Simulation summary

We ran r2SCAN meta-GGA on the (10-14) surface of CoRuP2 (P63/mmc) (no spin) (remark: perhaps lowered by a distortion) and found that its surface formation energy is 1.00 J/m2.